Simulation summary

| Crystal | Space group | Functional | Formation energy per atom [eV per atom] |
|---|---|---|---|
| Mg2B | R-3m | r2SCAN+D3(BJ) | -0.08 |